Calculated properties

formula; system; functional; remark; electron-impact ionization rate coefficient (Maxwellian electrons, kT = 2 eV) [m³/s]; electron-impact ionization rate coefficient (Maxwellian electrons, kT = 3 eV) [m³/s]; electron-impact ionization rate coefficient (Maxwellian electrons, kT = 5 eV) [m³/s]; electron-impact ionization rate coefficient (Maxwellian electrons, kT = 10 eV) [m³/s]
gaseous Se2; name: diselenium; binary-encounter-Bethe (BEB) theory on Hartree-Fock orbitals with an ωB97M-V threshold; not checked against measurements; 5.5e-16; 3.6e-15; 1.9e-14; 7.9e-14
gaseous InH3(CO); name: carbonyltrihydridoindium; binary-encounter-Bethe (BEB) theory on Hartree-Fock orbitals with an ωB97M-V threshold; not checked against measurements; 2.5e-16; 2e-15; 1.2e-14; 5.7e-14